Calculated properties

ordered Sn₀.₁₂₅Si₀.₃₇₅Ge₀.₅ in Amm2, no. 38, (001)-plane biaxial strain: -1%
functional: DFT (PBE)
theoretical energy band gap: 0.00 eV

RbBr in Pm3̄m, no. 221, +2.25% shear, axes [001] and [110]
functional: DFT (PBE)
strain energy per atom: 0.293 meV per atom
shear stress: 0.112 GPa

ZnNSe3 in C2/m
functional: PBE+D3(BJ)
average DOS within approximately ±0.2 eV of the Fermi level: 0.242 states/eV per atom

Rb2InNiF6 in Fm-3m
functional: PBE+U
maximum site-projected spin moment: 1.770 Bohr magnetons

AgCs₂SbBr₆ double perovskite, (001)-plane biaxial strain: -1%
functional: DFT-LDA
V/N: 32.2 Å3/atom

ordered MoSe₀.₅Te₁.₅ in P6̄m2, no. 187, (0001)-plane biaxial strain: -2%
functional: DFT-LDA
remark: doubtful: the gap is so narrow that the bands may be inverted
electron effective mass: 0.59 m₀

B2NP in R3m, +2% biaxial strain in the (0001) plane
functional: r2SCAN meta-GGA
strain energy per atom: 11.08 meV per atom
average in-plane normal stress (+ tensile, − compressive): 9.966 GPa

Pd₆FeMn in P4/mmm, no. 123
functional: optB86b-vdW
remark: doubtful: it includes the strain energy of another functional's geometry
enthalpy of formation: -0.13 eV atom⁻¹

BiSbSe3 in R3m, R3m order with 50% unlike pairs
functional: SevenNet-0+D3(BJ) (machine-learned potential)
enthalpy of formation: -0.36 eV atom⁻¹

ordered Ge₀.₇₅Si₀.₂₅O₂ in C2/m, no. 12
functional: r2SCAN meta-GGA
V/N: 8.9 Å3/atom

VSSe, sheet
functional: DFT (PBE)
remark: doubtful
E_vac − EF: 5.75 eV

MoTe₂, two-dimensional (2D) nanosheet, uniaxially strained in-plane by +1.6%, normal to a shortest lattice vector
functional: DFT-LDA
reciprocal of the direction-averaged inverse hole effective mass: 0.637 m₀
strain energy per atom: 2.444 meV per atom
uniaxial stress as force per unit width (positive for tension): 1.360 N/m

Ga₂NSb in P3m1, no. 156
functional: DFT (PBE)
average DOS within approximately ±0.4 eV of the Fermi level: 0.322 states/eV per atom

InB₇N₈ in Imm2, no. 44
functional: rev-vdW-DF2
average DOS within approximately ±0.4 eV of the Fermi level: 0.047 states/eV per atom

ordered CsCl₀.₅Br₀.₅ in P4mm, no. 99
functional: AM05
remark: doubtful: it includes the strain energy of another functional's geometry
enthalpy of formation: -1.83 eV atom⁻¹

NiCo₂Fe₃ in Cmmm, no. 65, lattice fixed to that of Fe₃Co₂Pd
functional: revPBE
average DOS within approximately ±0.2 eV of the Fermi level: 0.990 states/eV per atom
spin polarization around the Fermi energy: -69.65 %
maximum site-projected spin moment: 2.914 Bohr magnetons